Simulation summary

GeBi2Te4 in R-3m, sheet, 2 layers
functional: rVV10
ionization potential: 5.06 eV

VW2Ge2Si4 in Fmmm
functional: PBE
energy of formation: -0.24 eV per atom